Simulation summary

In7Te (Fm-3m), +1.6% uniaxial strain along [111], other dimensions held
functional: DFT-HSE06
computed band gap: 0.0 eV

C$_2$H$_3$AuClN (P2$_1$/m)
functional: DD-PBE0
computed band gap: 5.4 eV

Mg$_5$TiZr$_4$ (P4/mmm), (001) plane strained biaxially by +2%, remaining dimensions unchanged
functional: DFT-HSE06
computed band gap: 0.0 eV

SnMgP$_2$O$_8$ (C2/m), biaxially strained by +1% in the (010) plane
functional: B3PW91
computed band gap: 5.1 eV

akimotoite (MgSiO3) (R-3)
functional: AK13
computed band gap: 8.1 eV
experiment: MgSiO3 (enstatite, Pbca): band gap 8.8 eV (300 K, normal-incidence specular reflectance)

K2HgSnS2Te2 (Fmm2)
functional: DFT (LDA)
computed band gap: 0.0 eV

PtLaBa (P4/nmm)
functional: DFT-HSE06
computed band gap: 0.0 eV

NbMo$_2$TiTe$_8$ (Pmm2)
functional: rev-vdW-DF2
computed band gap: 0.0 eV